Calculated properties

formula & case & method & remark & X-ray absorption cross-section σ at O K-edge peak 1 of 3 [Mb] & O K-edge absorption cross section at the 2nd of 3 peaks [Mb] & σ$_{peak}$ (O K-edge XAS, peak 3 of 3) [Mb] \\
\hline
In-Ga-Zn oxide (amorphous, 3:2:1 metal atomic ratio) & O atom (neighbours Ga at 1.84 Å (which has 4 O), Ga at 1.86 Å (4 O), Zn at 2.13 Å (4 O), In at 2.62 Å (6 O)), undefected host, quenched structure no. 3, broadening width 1 eV, energies corrected to reproduce the experimental peak in ZnO & r2SCAN with half a core hole & not checked against measurements; a learned potential made the glass & 1.30 & 1.16 & 0.53 \\